First-principles data

compound, symmetry, system, functional, remark, result
amorphous Ga-Zn oxide (Ga:Zn = 1:2), -, "O atom (bonded to 1 Ga and 3 Zn; to 1 Ga and 2 Zn without the defect; 2.39 Å from the defect) at an O vacancy (charge +2; the missing O was bonded to 1 Ga and 3 Zn; nearest metals Ga at 1.8 Å, Zn at 2.2 Å, Zn at 2.3 Å, Zn at 2.3 Å and Zn at 3.1 Å)", r2SCAN, such values missed their lab check; a learned potential made the glass, electric quadrupole coupling constant C_Q of the O-17 nucleus 2.86 MHz; electric field gradient asymmetry parameter 0.85
bare GaAs(110) surface, -, "reaction H2 → H* + H* (dissociative adsorption), 1.35 nm² surface cell", transition-state theory on RPBE//r²SCAN+rVV10, r2SCAN+rVV10 missed its lab check on barriers, "log rate (base 10, s⁻¹ per free site) with the gas at 1 Torr as the initial state, at 100 °C -15.5; log rate (base 10, s⁻¹ per free site) with the gas at 1 Torr as the initial state, at 200 °C -11.4; log rate (base 10, s⁻¹ per free site) with the gas at 1 Torr as the initial state, at 300 °C -8.7; log rate (base 10, s⁻¹ per free site) with the gas at 1 Torr as the initial state, at 400 °C -6.9"
amorphous TeO2 with one added Co atom, -, "charge state q = 0, lowest-energy site per supercell, averaged over supercells", DD-PBE0 on r²SCAN geometries, not checked against measurements; a learned potential made the glass, solution energy referenced to the isolated Co atom -4.16 eV
on-surface decomposition of Al(CH3CH(CH2)CH3)2Cl* to Al(CH3CH(CH2)CH3)2* and Cl* on Al/Cu-terminated η2-CuAl(001) (b < c < a convention), -, -, rev-vdW-DF2, this method puts whole depositions too far uphill, "surface reaction energy ΔE, each adsorbate in its own cell 0.21 eV"
"SiMe3(NMe2) adsorbed on GaN(10-10), with one OH on each top Ga and one H on each top N", -, molecularly adsorbed at 1.01 per nm², r²SCAN+rVV10, -, "shortest hydrogen bond donated by surface O-H groups, H···N distance 1.83 Å; largest change in Si–N bond distance upon adsorption 0.024 Å; largest change in C–N bond distance upon adsorption 0.015 Å; largest change in Si–C bond distance upon adsorption -0.012 Å"
a-In-Zn-O (cation ratio In:Zn = 2:1), -, "O atom (bonded to 2 In and 2 Zn; 3.06 Å from the defect) at an O vacancy holding one H (charge -1; as H on metal; the missing O was bonded to 2 In and 1 Zn; nearest metals In at 1.4 Å, In at 2.0 Å, Zn at 3.1 Å, Zn at 3.2 Å and In at 3.7 Å)", LAK on r²SCAN geometries, "such values missed their lab check; a learned potential made the glass; metals trap two of the electrons, and in HSE06 such forms are almost never as stable as charge +1; includes a lasting rearrangement of the glass", electric quadrupole coupling constant C_Q of the O-17 nucleus -2.88 MHz
initially clean cubic TaN(100) after adsorption of 10.4 F atoms per nm², -, "reaction 1/2 F2(g) → F(surface), 0.77 nm² surface cell", rev-vdW-DF2//r²SCAN+rVV10, not checked against measurements; r2SCAN+rVV10's magnetism here may be an artefact; the starting surface has a lower form, "mean reaction energy between zero coverage and this coverage -4.41 eV; avg. reaction energy, initial coverage 7.8 nm⁻², final coverage as stated -4.28 eV"
the fifth intermediate in the aqueous cleavage of the Ge-O bond of Ge(OH)3-OSiH3 (a cluster model of SiGe's oxide) by oxalic acid, -, "3 further explicit waters, etchant at 1 mol/L, associative path; at this point: adduct", ωB97M-V/SMD//B3LYP-D4, -, bond order (Wiberg) of the Ge–O linkage to the departing fragment 0.41; IAO charge on the central Ge atom 1.71 e; q_IAO(leaving O) -0.83 e
sinoite (N2OSi2), -, "Co substitutional on Si, M_tot = 4 μ_B at q = -1, M_tot = 3 μ_B at q = -2", HISS, such values missed their lab check, FWHM at 0 K of the luminescence from electron capture by a centre of charge -1 0.59 eV; FWHM at 0 K of the luminescence from hole capture by a centre of charge -2 0.59 eV
bulk CuBr, F-43m, etch reaction CuBr(s) + TMEDA(g) → CuBr(TMEDA)(g) (TMEDA = tetramethylethylenediamine), RPBE//r²SCAN+rVV10, only r2SCAN+rVV10 has a lab check's verdict, energy of the overall reaction per atom removed -0.14 eV
a-Ga-Zn-O (cation ratio Ga:Zn = 1:5), -, "O atom (neighbours Ga at 1.84 Å (which has 4 O), Zn at 1.90 Å (4 O), Zn at 1.96 Å (4 O); 3.99 Å from the defect) at an O vacancy holding two H (charge 0; as two H on metals; the missing O was bonded to 4 Zn; nearest metals Zn at 1.6 Å, Zn at 2.1 Å, Zn at 2.1 Å, Zn at 2.7 Å and Zn at 3.5 Å)", LAK ΔSCF on r²SCAN geometries, not checked against measurements; a learned potential made the glass; includes a lasting rearrangement of the glass, XPS chemical shift ΔE_b of the O 1s level relative to its mean in the defect-free film 0.12 eV
OH-covered a-SiO2 with 4.1 OH sites per nm², -, "reaction O-H* + O-Zr(OH)3* → (O)2Zr(OH)2* + H2O (condensation; following O-H* + ZrCl4 → O-ZrCl3* + HCl and then O-ZrCl3* + H2O → O-ZrCl2(OH)* + HCl and then O-ZrCl2(OH)* + H2O → O-ZrCl(OH)2* + HCl and then O-ZrCl(OH)2* + H2O → O-Zr(OH)3* + HCl; the grafted Zr is bonded to one O and one OH of the surface), 1.45 nm² supercell", rev-vdW-DF2//r²SCAN+rVV10, not checked against measurements; may be largely strain; one patch of a glass that a learned potential made, activation energy 0.42 eV; reverse barrier height measured from the adsorbed product state 0.42 eV; overall energy barrier including desorption (largest rise from any state to a subsequent one) 0.45 eV